According to r2SCAN meta-GGA, a Ga atom (bonded to 4 O; 3.35 Å from the defect) at interstitial H (charge -1; as a hydroxyl; nearest metals Ga at 2.6 Å, Zn at 2.6 Å, Ga at 2.7 Å, Zn at 2.7 Å and In at 3.0 Å) in melt-quenched amorphous InGaZnO4 (quench rate 270 K/ps) (remark: not checked against measurements; a learned potential made the glass; it may ionize in a larger cell; metals trap two of the electrons, and in HSE06 such forms are almost never as stable as charge +1; includes a lasting rearrangement of the glass; without the cell's charged background, about 0.2 eV higher per unit of positive charge; with the core hole its sign may differ) has an initial-state chemical shift of the Ga 1s binding energy from its mean in the defect-free film of -0.04 eV and an initial-state ΔBE(Ga 1s) vs. the same atom without the defect of -0.25 eV.